First-principles data

We ran r2SCAN on the (10-10) surface of La3MnAlS7 (P63) (ending in S over S and La, from the bulk band edges) and found that its electron affinity is 3.53 eV.

We ran r2SCAN on a small electron polaron in orthorhombic MgBa₄Si₂N₆ (#70) (remark: no self-trapped carrier was found) and found that its trapping energy is 0.00 eV.

We ran r2SCAN+U+rVV10 on tetragonal CoCs₃Cl₅(100) (#140) (Cs-terminated, with 2 Cl beneath) and found that its filled surface states above valence top is 0.14 eV and its tensile surface stress averaged over directions is 0.2 N/m.

When a defect pair of Hf incorporated on the Si sublattice and N incorporated on the O sublattice in alpha-quartz SiO₂ is calculated with HSE06 (remark: the host may rearrange around Hf_Si–N_O(+4); Hf_Si–N_O(+4) may not be converged), the binding energy (positive if they attract) (Hf_Si(0) + N_O(+1) + 3 h⁺ → Hf_Si–N_O(+4)) is 1.84 eV.

As measured, Ge (Fd-3m) has a defect level below the conduction band of 10.19 meV, or 0.01019 eV (for Sb, substitutional donor) and a defect level below the conduction band of 9.6 meV, or 0.0096 eV (for Sb, donor ground state). We ran r2SCAN with HSE06 band edges on Sb on Ge's site in diamond-cubic Ge (Fd-3m) (remark: further charges may be stable) and found that its transition level above valence band (+1/0) is 0.76 eV and its transition level below conduction band (+1/0) is 0.00 eV.

We ran r2SCAN on a learned potential's paths on migration of the Y vacancy in tetragonal YC₂ (path: the easiest that leads in all three directions) and found that its migration barrier in all three directions is 3.96 eV.

When a Si antisite on the Mg site in orthorhombic MgSiO₃ perovskite is calculated with HSE06 (remark: further charges may be stable), the transition level above valence band (+2/+1) is 4.83 eV, the transition level below conduction band (+2/+1) is 3.10 eV, the transition level above valence band (+1/0) is 5.21 eV, the transition level below conduction band (+1/0) is 2.72 eV, the transition level above valence band (0/-2) is 7.01 eV and the transition level below conduction band (0/-2) is 0.93 eV.

When the (001) surface of CeIr2Si (I41/amd) (ending in Ir over Ce) is calculated with r2SCAN, the surface energy is 1.60 J/m².

When interstitial Ho in zircon-type HoAsO₄ is calculated with r2SCAN with HSE06 band edges, the zero phonon line (hole capture at charge -1) is 4.26 eV, the relaxation energy (hole capture at charge -1) is 1.75 eV, the mean phonon energy (hole capture at charge -1) is 31 meV, the classical barrier to nonradiative capture (hole capture at charge -1) is 0.90 eV, the emission peak if radiative (hole capture at charge -1) is 2.51 eV and the emission width at 300 K (hole capture at charge -1) is 0.75 eV.

When a neutral Mo-site vacancy in wolframite-type MoZnO₄ (at the Mo-rich extreme) is calculated with r2SCAN, the change of net moment is 0.0 μB.

We ran DD-RSH-CAM on H on O's site in cubic Sc2O3 (Ia-3) and found that its zero phonon line (hole capture at charge 0) is 6.09 eV, its relaxation energy (hole capture at charge 0) is 1.06 eV, its mean phonon energy (hole capture at charge 0) is 72 meV, its lower bound on the Huang Rhys factor (hole capture at charge 0) is 14.7, its classical barrier to nonradiative capture (hole capture at charge 0) is 5.95 eV and its emission peak if radiative (hole capture at charge 0) is 5.03 eV.

When an O-site vacancy in orthorhombic SnAl₄O₇ (#31) (on the 4b lattice site at 0.15, 0.2, 0.66) is calculated with HSE06 (remark: further charges may be stable), the transition level above valence band (+2/0) is 2.65 eV and the transition level below conduction band (+2/0) is 2.02 eV.

When Cl incorporated on the O sublattice in monoclinic ZrGe₂O₆ (#15) (8f site, fractional coordinates 0.13, 0.49, 0.95) is calculated with r2SCAN with HSE06 band edges, the emission width at 300 K (hole capture at charge -1) is 0.72 eV.

When In on Cd's site in CdBe2Se3 (Fdd2) is calculated with HSE06, the transition level above valence band (+1/0) is 2.64 eV, the transition level below conduction band (+1/0) is 0.71 eV, the transition level above valence band (0/-1) is 2.65 eV and the transition level below conduction band (0/-1) is 0.69 eV.

When H in an interstitial position in monoclinic Ca₃TeO₆ (#14) is calculated with HSE06, the transition level above valence band (+1/-1) is 3.98 eV and the transition level below conduction band (+1/-1) is 1.48 eV.

When monoclinic PrLiO₂ (#14) is calculated with r2SCAN with HSE06 band edges (remark: only lower bounds), the n type limit below conduction band is 0.22 eV.

When Al incorporated on the Zn sublattice in tetragonal Zn₂YLaAs₂O₂ (#99) is calculated with HSE06, the transition level above valence band (+1/0) is 1.57 eV and the transition level below conduction band (+1/0) is 0.00 eV.

When the (10-1) surface of Cr(BF4)2 (C2/c) (ending in F over F and B, from the bulk band edges) is calculated with r2SCAN+U, the ionization potential is 7.09 eV.

When interstitial H in AuCl (I41/amd) (in the growth that favours it most) is calculated with r2SCAN+rVV10 with HSE06 band edges, the formation energy with Fermi level at valence band top (charge +1) is 0.99 eV, the formation energy with Fermi level at valence band top (charge 0) is 1.83 eV and the formation energy with Fermi level at valence band top (charge -1) is 2.78 eV.

When a dilute Pd impurity in NiAs-type ScTe is calculated with r2SCAN+rVV10 (remark: it replaces Te; with a chemical potential of -2.6 eV for the replaced atom), the heat of solution from its element is -0.69 eV.

We ran HSE06 on S on P's site next to a vacancy of P in zinc-blende InP (F-43m) (remark: the host may rearrange around S_P–v_P(0); shallow levels aren't counted) and found that its lowest stable charge is 0 e.

We ran HSE06 on Sn incorporated on the Sb sublattice in orthorhombic Al₂Ca₅Sb₆ (#55) (Wyckoff position 4h (0.02, 0.4, 0.5)) and found that its transition level above valence band (0/-1) is 0.32 eV and its transition level below conduction band (0/-1) is 0.31 eV.

When N incorporated on the Se sublattice in monoclinic SnMg₄Se₆ (#9) (Wyck. 4a, frac. coords. 0.34 0.22 0.54) is calculated with HSE06, the transition level above valence band (+1/-1) is 0.80 eV and the transition level below conduction band (+1/-1) is 1.88 eV.

When a N-site vacancy in monoclinic Ga₇ScN₈ (#8) (Wyck. 2a, frac. coords. 0.76 0 0.65) is calculated with HSE06 (remark: further charges may be stable), the transition level above valence band (+3/+2) is 0.50 eV, the transition level below conduction band (+3/+2) is 2.89 eV, the transition level above valence band (+2/+1) is 0.75 eV, the transition level below conduction band (+2/+1) is 2.64 eV, the transition level above valence band (+1/0) is 2.97 eV and the transition level below conduction band (+1/0) is 0.41 eV.

When Y incorporated on the Ca sublattice in anhydrite (CaSO₄) is calculated with HSE06, the transition level above valence band (+1/-1) is 5.48 eV, the transition level below conduction band (+1/-1) is 2.61 eV, the transition level above valence band (-1/-3) is 6.28 eV and the transition level below conduction band (-1/-3) is 1.81 eV.

When a random substitutional alloy of Ba₄GeAs₂P₂ (#218) is calculated with r2SCAN+rVV10, the volume is 32.3 Å³ per atom.

When tetragonal LiKTe (#129) is calculated with r2SCAN+rVV10, the calculated least direct gap with spin-orbit coupling is 2.86 eV.

When N incorporated on the S sublattice in orthorhombic ZnHg₂S₃ (#36) (Wyckoff site 4a, (x, y, z) = (0, 0.36, 0.85), atomic chemical potentials minimizing the defect formation energy) is calculated with r2SCAN with HSE06 band edges, the formation energy with Fermi level at valence band top (charge +2) is 3.29 eV, the formation energy with Fermi level at valence band top (charge +1) is 3.57 eV and the formation energy with Fermi level at valence band top (charge -1) is 4.46 eV.

We ran r2SCAN+rVV10 on PaH2Cl2 (R-3m) and found that its nearest neighbours (Pa–H) is 2.17 Å and its nearest neighbours (H–Cl) is 2.46 Å.

We ran r2SCAN with HSE06 band edges on O incorporated on the Te sublattice in cubic Nb₃Sb₂Te₅ (#217) (Wyckoff position 12d at (0.25, 0.5, 0)) and found that its zero phonon line (electron capture at charge +1) is 0.83 eV, its relaxation energy (electron capture at charge +1) is 0.09 eV, its mean phonon energy (electron capture at charge +1) is 40 meV, its lower bound on the Huang Rhys factor (electron capture at charge +1) is 2.1, its classical barrier to nonradiative capture (electron capture at charge +1) is 1.62 eV and its emission peak if radiative (electron capture at charge +1) is 0.75 eV.

We ran r2SCAN on a small hole polaron in orthorhombic ZrCa₂O₄ (#55) and found that its trapping energy is 0.45 eV, its level above valence band is 1.52 eV, its distortion energy is 1.07 eV and its hopping barrier is 0.06 eV.

We ran r2SCAN on tetragonal Pd₂SmGe₂(103) (#139) (Pd-terminated, with Ge beneath) and found that its tensile surface stress averaged over directions is 1.3 N/m.